Calculated properties

Hf2Cu2SnSiAsP (I2_12_12_1) was studied in SevenNet-0 (machine-learned potential), where its bulk elastic modulus equals 132 GPa. Within WC, rock-salt tin monoarsenide is found to have an electronic density of states near the Fermi level (within about 0.2 eV) of 0.328 states/eV per atom and an average electron speed at the Fermi level of 14.58 10⁵ m/s. The (110) facet of fergusonite lanthanum orthoniobate (C2/c) (14.6 Å film) was studied in HSE06 hybrid DFT, where its average distance from each atom to its closest neighbor equals 1.944 angstrom, its vertical distance between the film's topmost and bottommost nuclei equals 13.83 angstrom and its shortest nearest-neighbor distance equals 1.818 angstrom. Within HSEsol, H_i^0 in vanadium(II) sulfide (VS) (P-6m2) (36-atom cell) is found to have an electronic density of states near the Fermi level (within about 0.4 eV) of 0.515 states/eV per atom. Within r2SCAN+SOC, the (110) surface of Sr4ZnIn (P4/mmm) (11.2 Å film) is found to have a theoretical band gap E_g of 0.00 eV. The (11-20) surface of Ni2CuAl5 (R3m) (5.6 Å film) was studied in r2SCAN+rVV10, where its vacuum work function equals 4.39 eV. O_F in lithium hexafluorotitanate (Li2TiF6) (P-31m) (16.7% O) was studied in r2SCAN meta-GGA, where its total magnetic moment per cell equals 1 Bohr magnetons and its maximum site-projected spin moment equals 0.789 Bohr magnetons. The (010) facet of Na2US3 (C2/m) (11.9 Å film) was studied in DFT (PBEsol), where its VBM depth below vacuum equals 3.51 eV. Within HISS, Pt5Ag4 (I4/mmm) is found to have a theoretical band gap E_g of 0.00 eV. V4CrW (P2/m) was studied in SevenNet-l3i5 (machine-learned potential), where its average volume per atom equals 13.4 Å³ per atom. Within rMS-RPBEl, Tl_In in InCrO2 (R-3m) (1 in 7) (remark: doubtful: it includes the strain energy of another functional's geometry) is found to have a substitution energy of 0.85 eV. Ti4Fe (I4/m) was studied in DFT (PBEsol), where its electronic density of states near the Fermi level (within about 0.2 eV) equals 1.298 states/eV per atom.